DFT results

Within rev-vdW-DF2//r2SCAN+rVV10, tricarbonyl(1,3-cyclohexadiene)ruthenium adsorbed on a full inhibitor layer of butylphosphonic acid (bound by BuPO3H2 + OH* → PC4H10O3* + H2O; 0.7 per nm²) on methylated amorphous SiO2 with 2.8 Si-CH3/nm² and 1.4 OH/nm² (model of SiOCH) (1.45 nm² surface unit cell) (remark: not checked against measurements; one patch of a glass that a learned potential made; the slab may have a lower form) is found to have a molecular adsorption energy (negative if bound) of -0.60 eV.